## 4H-silicon carbide in P63mc
HSE06 results
computed least direct gap: 4.38 eV
density: 3.24 g/cm³
energy above competing phases: -276 meV/atom
lab value: density = 3.2 g/cm³ (4H); SiC (cubic, F-43m): smallest direct gap = 6.0 eV (300 K)

## BaAl12O19 in P63mc
HSE06 results
computed least direct gap: 6.72 eV